Computed values

When Ir2FeGa (P42/mmc) is calculated with r2SCAN, the volume is 14 Å³ per atom. When orthorhombic PtGaSi2 (Cmcm) is calculated with r2SCAN, the energy of formation is -0.2 eV per atom. When Ti2NiGe2 (Immm) is calculated with r2SCAN, the energy of formation is -0.6 eV per atom. When Sr2WO4S (P21/c) is calculated with r2SCAN, the volume is 19 Å³ per atom. We ran r2SCAN+rVV10 on trigonal Cr2SiOSe4 (P3m1) (remark: the magnetic order is undecided) and found that its net moment is 0.2 μB per atom. When the (21-2) surface of La4Cr4O11 (P2/c) is calculated with r2SCAN+U, the surface energy is 1.4 J/m². When monoclinic Hf5TiC5 (C2/m) is calculated with PBEsol+DMFT at 600 K with a fixed double counting, paramagnetic, the paramagnet's gap by DMFT is 0.0 eV, the mass enhancement by DMFT is 1.01, the electronic heat capacity coefficient γ by DMFT, per formula unit is 7.9 mJ/(mol K²), the largest instantaneous local moment along one axis by DMFT is 1.49 μB and the paramagnet's largest lasting local moment along one axis by DMFT is 0.04 μB. When trirutile-type LiV2F6 is calculated with r2SCAN+U, the energy of formation is -3.2 eV per atom. We ran r2SCAN+rVV10 on monoclinic HgGeSe(110) (P2_1/m) and found that its work function is 4.1 eV. When cubic Hf3Mn2GaN (Fd-3m) is calculated with PBEsol, the volume is 14 Å³ per atom. When trigonal Co2As2O7 (P-31m) is calculated with r2SCAN+U, the mean voltage with Li down to 1.5 V is 2.75 V, the capacity for Li down to 1.5 V is 371 mAh/g, the change of volume with Li down to 1.5 V is 17 % and the share of the capacity that fully reducing Co could supply is 76 %. When orthorhombic ordered GaAs0.8P0.2 (C222_1) is calculated with r2SCAN+rVV10, the density is 5.13 g/cm³, the energy above competing phases is 4 meV/atom and the cohesive energy is 3.55 eV/atom.